First-principles data

formula, space group, system, functional, result
KAgO₂, Pmmm, under biaxial strain of -3% in the (001) plane, PET-MAD-S 1.6 (machine-learned potential), average volume per atom 14.9 Å^3/atom
Ba₂MnO₃, P3̄m1, at a pressure of 8 GPa, optB86b-vdW, highest spin moment of any atom 4.410 μ_B